Simulation summary

Ge4PdPt2 (R-3m), (11-20) surface, t_film = 9.9 Å by AM05 -> N(E) within ~0.2 eV of EF 0.409 states/eV per atom